Task: estimate the hybrid DFT (HSE06) result for near-interfacial V_O defect with one H atom added, a-Al2O3 on a-InGaZnO4 (5.1 Å into the a-Al2O3 from interface 2) (remark: one site in one model; includes a wider rearrangement of the stack; a lower structure may be missing; the passivant doesn't stay bonded at the defect; not checked against measurements).
Answer: binding energy with respect to atomic H (positive = exothermic binding), q = +2 → +2 -0.38 eV

Q: What does r²SCAN+rVV10//rev-vdW-DF2 give for the reaction SiIN(C(CH3)(NCH3))(CH3)* → Me-amd* + SiI* on Si-terminated NiSi2(111) (Me-amd: N,N'-dimethylacetamidinate) (remark: not checked against measurements)?
A: The reaction energy with each species adsorbed separately is 0.08 eV.

Q: What does hybrid DFT (HSE06) give for a vacant O site near the interface of orthorhombic-phase Hf0.5Zr0.5O2(100) on amorphous SiO2 (a-SiO2 side, 5.8 Å from interface 2, site with 2 Si nearest neighbors) (remark: one site in one model; a metastable level; this method missed its lab check)?
A: The position of the +2/+1 level above the valence-band top of orthorhombic Hf0.5Zr0.5O2 is 1.24 eV, the transition level below conduction band of orthorhombic Hf0.5Zr0.5O2 (+2/+1) is 4.32 eV, the E(+2/+1) − EV, with EV of amorphous SiO2 is 1.83 eV, the Ec − E(+2/+1), amorphous SiO2 is 5.64 eV, the position of the +1/0 level above the valence-band top of orthorhombic Hf0.5Zr0.5O2 is 0.87 eV and the transition level below conduction band of orthorhombic Hf0.5Zr0.5O2 (+1/0) is 4.70 eV.

Q: What does DFT (r2SCAN) give for interstitial O in a stack of monoclinic HfO2(001) sandwiched between TiN(111) electrodes (in m-HfO2, 7.2 Å from the electrode surface plane at interface 1, areal density 6.3×10¹³ cm⁻²) (remark: one site in one model; the defect moves or rebonds away from this site; includes a wider rearrangement of the stack; only one void was searched; not checked against measurements)?
A: The ΔEf at the gate-electrode Fermi level, O2 molecules as reference is -4.93 eV.

Q: What does binary-encounter-Bethe (BEB) theory on Hartree-Fock orbitals with an ωB97M-V threshold give for gaseous GeH3F (name: fluorogermane) (remark: not checked against measurements)?
A: The electron energy at the ionization cross section maximum is 78 eV.

Task: estimate the r²SCAN-D4/SMD//B3LYP-D4 result for the attack of aqueous HCl on native silicon oxide (modeled by the Si(OSiH3)3-H cluster) with rupture of the Si–H bond (3 additional explicit water molecules, 1 M preassociated etchant, direct pathway without adduct formation) (remark: this method missed its lab check).
Answer: effective activation Gibbs energy at 25 °C (maximum rise above the lowest preceding minimum, reactants included) 122.7 kJ mol⁻¹ and lg(k/s⁻¹) per bond from Eyring theory at 25 °C and c(preassociated etchant) = 1 mol/L -8.7

Q: What does B2GP-PLYP-D3(BJ)//ωB97X-D3(BJ) give for the gas-phase dissociative ionization e⁻ + Ir(OMe) → Ir⁺ + OCH3 + 2 e⁻ (remark: not checked against measurements; a ground state's spin is unsure)?
A: The thermodynamic threshold (T = 0 K) is 11.67 eV.

Q: What does r²SCAN+rVV10//rev-vdW-DF2 give for the reaction Ru(dmbd)* + O* → Ru(CH3C(CH)C(CH2)CH3)* + OH* on Ru(0001) (dmbd: 2,3-dimethylbutadiene) (remark: the same calculation in rev-vdW-DF2 missed its lab check)?
A: The activation barrier with respect to the separately adsorbed reactants is 1.79 eV.